V-doped InGaZnO₄ (R3m, 11.1% of In sites substituted, 1.4×10²¹ cm⁻³), Ga and Zn on separate crystal planes, periodically arranged neutral dopants, cell fixed to the undoped r2SCAN one, site point group m, spin-orbit interaction omitted | HSE06 on r2SCAN geometries (remark: not checked against measurements; another form is close in energy, and other methods may prefer it; the relaxation didn't fully converge) | theoretical band center of the majority-spin V d states within the gap relative to E_VBM: 1.05 eV | theoretical E_min(V d, majority spin, gap) − E_VBM: 0.97 eV | theoretical upper edge of the majority-spin vanadium d level in the band gap above the valence-band maximum: 1.12 eV | occupancy of the majority-spin in-gap V d level: 100 % | localization on V of the majority-spin V d level in the gap: 81 %
SiC (polytype 3C, space group F-43m, dopant V, Si-site dopant occupancy 6.25%, concentration 3.0×10²¹ cm⁻³), neutral dopants in a periodic supercell, lattice constants fixed at the undoped r2SCAN values, -42m site symmetry, without SOC | LAK on r2SCAN geometries (remark: not checked against measurements; another form is close in energy, and other methods may prefer it) | theoretical band center of the majority-spin V d states within the gap relative to E_VBM: 1.38 eV | theoretical E_min(V d, majority spin, gap) − E_VBM: 1.28 eV | theoretical upper edge of the majority-spin vanadium d level in the band gap above the valence-band maximum: 1.47 eV | occupancy of the majority-spin in-gap V d level: 100 % | localization on V of the majority-spin V d level in the gap: 82 %